The etch step (*Si)2(*SiH)SiH + HF(g) → (*Si)2SiHF + *SiH2 (HF breaking the Si-Si dimer bond) on dimer-reconstructed Si(100)-(2×1) surface with each dimer atom capped by one H (1.18 nm² cell) was studied in r2SCAN+rVV10 (remark: this method missed its lab check on barriers), where its intrinsic barrier from the adsorbed state equals 1.55 eV, its energy of the transition state relative to the isolated reactants equals 1.32 eV, its E_b,rev equals 2.58 eV and its overall barrier height, max(E_j − E_i) for state j after state i equals 1.55 eV. The reaction B-C + H2 → B-H + H-C of one molecule with one B-C bond in amorphous SiBCN with 8 at.% H (Si28B24N54C8H10 model) (at the bond with the lowest transition state found) was studied in r2SCAN+rVV10 (remark: barely checked against measurements; the glass is a bond-switching model; this glass's gap and easiest reactions may be those of defects; probably about 0.2 eV too low, to judge by coupled cluster on molecules), where its barrier to reaction from the molecule's energetically most favourable state beside the bond equals 0.61 eV. The etch step Br2(g) → Br (on 1 Al) + Br (on 1 O) (Br2 breaking its Br-Br bond) on bare α-Al2O3(0001) (1.37 nm² cell) was studied in HSE06-D3(BJ)//r2SCAN+rVV10 (remark: not checked against measurements), where its ΔE‡ relative to the adsorbed reactants equals 0.37 eV, its E(TS) − E(separated reactants) equals -0.37 eV and its reverse barrier (from the adsorbed state) equals 0.28 eV. The reaction O-H* + O-Hf(NMe2)3* → (O)2Hf(NMe2)2* + HNMe2 (later ligand exchange; following O-H* + Hf(NMe2)4 → O-Hf(NMe2)3* + HNMe2; the grafted Hf is bonded to two O and one OH of the surface) on hydroxylated monoclinic HfO2(001), with 7.6 bridging OH per nm² (1.06 nm² cell) was studied in ωB97M-V//r2SCAN+rVV10 (remark: r2SCAN+rVV10 missed its lab check on barriers), where its reaction barrier equals 0.59 eV, its E_b,rev referenced to the adsorbed products equals 1.29 eV and its overall activation energy, largest rise from any state to a later one, with desorption included equals 1.41 eV. Within rev-vdW-DF2//r2SCAN+rVV10, the reaction Ru(PhEt)(Et-chd) → Ru(PhEt)* + Et-chd* (Ru(PhEt)(Et-chd) = (1-ethyl-1,4-cyclohexadiene)(ethylbenzene)ruthenium) at a full inhibitor layer of bis(dimethylamino)dimethylsilane (bound by SiMe2(NMe2)2 → SiC4H12N* + C2H6N*; 1.1 per nm²) on bare TiN(100) (1.78 nm² cell) (remark: not checked against measurements; a spectator ligand has slipped on or left its metal; a structure isn't fully relaxed; from a constrained structure, not a true saddle; its electronic state is in doubt) is found to have a transition-state energy relative to the adsorbed state of 2.93 eV. Within r2SCAN+rVV10, the reaction SiCl3* + H* → SiCl2* + HCl(g) (elimination from an adsorbed fragment; the group's Cl leaves with the other site's H, and its Si atom bonds to that site) at neighbouring atoms of two dimers in one row (Ge-SiCl3 and Ge-H) on otherwise H-covered Si(001) with a (2×1) reconstruction (2.36 nm² cell) (remark: not checked against measurements) is found to have a reaction barrier of 2.87 eV and an E_b,rev referenced to the adsorbed products of 1.18 eV. The reaction MoOF3* + H2 → MoHF3(OH)* on amorphous SiO2 with 4.1 OH per nm² plus the O-MoOF3* groups left by O-H* + MoOF4 → O-MoOF3* + HF (1.45 nm² cell) was studied in ωB97M-V//r2SCAN+rVV10 (remark: not checked against measurements; one patch of a glass that a learned potential made; the slab has a lower form), where its transition-state energy relative to the adsorbed state equals 2.57 eV, its apparent barrier (transition state vs. separated reactants) equals 2.46 eV and its ΔE, separated reactants → adsorbed products equals 1.18 eV. The reaction Hf-N-H* + SiH2Cl2 → Hf-N-SiH2Cl* + HCl (next cycle's ligand exchange; following N-H* + HfCl4 → N-HfCl3* + HCl and then N-HfCl3* + NH3 → N-HfCl2(NH2)* + HCl and then N-HfCl2(NH2)* + NH3 → N-HfCl(NH2)2* + HCl and then N-HfCl(NH2)2* + NH3 → N-Hf(NH2)3* + HCl; the grafted Hf is bonded to one N and two NH2 of the surface) on β-Si3N4(0001) substrate with reactive-site densities of 6.0 NH2/nm² and 6.0 NH/nm² (1.50 nm² cell) was studied in ωB97M-V//r2SCAN+rVV10 (remark: r2SCAN+rVV10 missed its lab check on barriers; a barrierless path may exist; other bonds change too; the saddle covers only part of the step), where its forward reaction barrier from the adsorbed state equals 0.78 eV, its apparent activation energy (TS relative to the separated reactants) equals -1.04 eV, its E_b,rev referenced to the adsorbed products equals 0.12 eV and its overall activation energy, largest rise from any state to a later one, with desorption included equals 1.56 eV. Within RPBE//r2SCAN+rVV10, the reaction HCOOH → O2CH* + H* (by O-H scission) on bare Cu(111) (0.88 nm² cell) (remark: r2SCAN+rVV10 missed its lab check on barriers) is found to have a transition-state energy relative to the adsorbed state of 0.75 eV and an apparent barrier (transition state vs. separated reactants) of 0.90 eV. The etch step HF(g) → F (on 1 W) + H (on 1 O) (HF splitting its H-F bond, starting over W and O) on WO3(001) (monoclinic phase, bare surface) (1.08 nm² cell) was studied in RPBE//r2SCAN+rVV10 (remark: not checked against measurements), where its intrinsic barrier from the adsorbed state equals 0.57 eV, its energy of the transition state relative to the isolated reactants equals 0.45 eV and its E_b,rev equals 0.12 eV. The reaction aniline → NHPh* + H* (by N-H scission) on clean (111) surface of rhodium (0.99 nm² cell) was studied in optB88-vdW//r2SCAN+rVV10 (remark: r2SCAN+rVV10 missed its lab check on barriers; its electronic state is in doubt; r2SCAN+rVV10's magnetism here may be an artefact), where its transition-state energy relative to the adsorbed state equals 1.11 eV and its apparent barrier (transition state vs. separated reactants) equals -1.51 eV. The reaction Ru(C5H5)* + H2 → RuH* + CpH on hydroxylated monoclinic ZrO2(-111), with 4.5 bridging OH per nm², carrying the product of O-H* + RuCp2 → O-Ru(C5H5)* + CpH (1.33 nm² cell) was studied in r2SCAN+rVV10 (remark: not checked against measurements; a lower path may exist; the precursor's own reaction is doubtful), where its transition-state energy relative to the adsorbed state equals 2.15 eV and its apparent barrier (transition state vs. separated reactants) equals 2.07 eV. Within rev-vdW-DF2//r2SCAN+rVV10, the reaction Br* + H* → HBr(g) (recombinative desorption) at the two atoms of one dimer (Ge-Br and Ge-H) on otherwise H-covered Ge(001) with a (2×1) reconstruction (2.56 nm² cell) (remark: r2SCAN+rVV10 missed its lab check on barriers; the saddle may be that of another motion) is found to have a reaction barrier of 1.60 eV, an E_b,rev referenced to the adsorbed products of 0.03 eV and an overall activation energy, largest rise from any state to a later one, with desorption included of 1.89 eV. Within r2SCAN on r2SCAN+rVV10 geometries, the reaction Si-O + H2 → Si-H + H-O of one molecule with one Si-O bond in borophosphosilicate glass with a 3:2:14 molar ratio of boron to phosphorus to silicon (model composition Si28B6P4O75) (at one 1.62 Å bond picked for a low product, with the attacked Si bonded to 4 O, and the leaving O to 1 B and 1 Si at an angle of 121° to the bond) (remark: barely checked against measurements; the glass is a bond-switching model; other bonds change too; probably about 0.2 eV too low, to judge by coupled cluster on molecules) is found to have a barrier to reaction from the molecule's energetically most favourable state beside the bond of 2.24 eV. Within HSE06-D3(BJ)//r2SCAN+rVV10, the reaction N-H* + Ge2H6 → N-GeH3* + GeH4 on amorphous Si2N2O with 1.7 NH2, 3.4 OH and 3.4 NH per nm² (1.18 nm² cell) (remark: r2SCAN+rVV10 missed its lab check on barriers; a higher saddle may lie on the way; an approximate top, which may be no true saddle; its edge-sharing tetrahedra may be unusually reactive; one patch of a glass that a learned potential made; the slab has a lower form) is found to have a transition-state energy relative to the adsorbed state of 1.77 eV and an apparent barrier (transition state vs. separated reactants) of 1.17 eV. Within r2SCAN+rVV10, the reaction MoO2Cl* + H2 → MoHO2* + HCl on amorphous TiO2 with 4.1 OH per nm² plus the O-MoO2Cl* groups left by O-H* + MoO2Cl2 → O-MoO2Cl* + HCl (1.46 nm² cell) (remark: not checked against measurements; one patch of a glass that a learned potential made; the precursor's own reaction is doubtful) is found to have a transition-state energy relative to the adsorbed state of 1.25 eV, an apparent barrier (transition state vs. separated reactants) of 1.20 eV, a ΔE, separated reactants → adsorbed products of 0.76 eV, a ΔE_r for non-interacting reactants going to non-interacting products of 1.20 eV and an energy cost of desorbing the volatile by-product of 0.45 eV.